{"formula": "AlGeSe", "sg": "R-3m, no. 166", "xc": "vdW-DF-cx", "formation energy [eV per atom]": -0.5}
{"formula": "Li2CuCoO4", "sg": "P2/m, no. 10", "xc": "r2SCAN+U", "max. atomic moment [Bohr magnetons]": 1.00, "net magnetization [T]": 0.00, "energy gain of the FM state over the most stable alternative spin configuration [meV per magnetic atom]": -25}
{"formula": "SrAcAlSnO6", "sg": "R3", "xc": "hybrid DFT (HSE06)", "computed band gap [eV]": 5.2}
{"formula": "BaCeCl6", "sg": "R-3, no. 148", "xc": "DD-r2SCANH with spin-orbit coupling", "difference between the lowest direct and fundamental band gaps (E_dir − Eg) in DD-r2SCANH [eV]": 0.00}
{"formula": "SrHgS2", "sg": "C2/m", "xc": "DFT-PBEsol", "net magnetic moment μ [μB/atom]": 0.0}
{"formula": "ZnV2O6", "sg": "C2", "xc": "r2SCAN+rVV10", "average volume per atom [A^3/atom]": 15}
{"formula": "Rb6Hg3Ge4O12", "sg": "P1, no. 1", "xc": "DFT (r2SCAN)", "computed band gap [eV]": 2.6}
{"formula": "InI", "sg": "Cmcm, no. 63", "xc": "r2SCAN+rVV10 with independent particles and HSE06's gap", "electronic contribution to the relative permittivity at the independent-particle level": 8.94, "spread in the absorption edge across light polarizations [eV]": 0.61, "theoretical maximum solar cell efficiency for a film 30 nm thick [%]": 9.3, "α at λ = 589 nm [per μm]": 3.45, "observed": "electronic permittivity = 7.7"}